Calculated properties

When the etch step (*O)3Zr(OH) + HF(g) → (*O)3ZrF + H2O(g) (HF replacing OH; Zr in place of the reacting Si atom) on single-silanol-terminated (101) surface of α-cristobalite SiO2 with a hydroxyl density of 4.9 nm⁻² (1.63 nm² slab model) is calculated with r2SCAN+rVV10 (remark: the saddle covers only a later part of the step; so low a frequency is only rough), the lower bound on the transition state's imaginary frequency is 82 cm-1.